| crystal | space group | system | method | remark | surface energy σ [J/m^2] |
|---|---|---|---|---|---|
| IrRhZnSi | F-43m | (110) surface, 10.4 Å film | LDA | doubtful: it includes the strain energy of another functional's geometry | 1.92 |
| Sc2GeSe | No. 166 | (10-10) surface plane, 6.6 Å thick | LDA | doubtful: it includes the strain energy of another functional's geometry | 1.71 |